Computed values

In the lab, As2Se3 (P21/c) shows a band gap of 1.85 eV. According to PBEsol+D3, As2Se3 [P21/c] has a theoretical E<sub>gap</sub> of 0.7 eV.

According to DFT-LDA, a (100)-oriented surface of Ni-Fe compound NiFe [Pmmn] (3.8 Å thin film) has a DOS within ~0.2 eV of E<sub>F</sub> of 1.172 states/eV per atom, a DOS spin polarization near E<sub>F</sub> of -59.38 % and a max. atomic spin moment m<sub>s</sub> of 2.891 μB.

At the SevenNet-0 (machine-learned potential) level, a (100)-oriented surface of LaCuOSe (lanthanum copper oxyselenide) [P4/nmm] (4.1 Å thin film) shows a surface formation energy of 0.5 J m-2.

According to GGA-PBEsol, ordered CaZr<sub>0.5</sub>Ti<sub>0.5</sub>O<sub>3</sub> [I4/m] (remark: doubtful) has a directionally averaged hole effective mass (harmonic mean) of 0.722 m_e.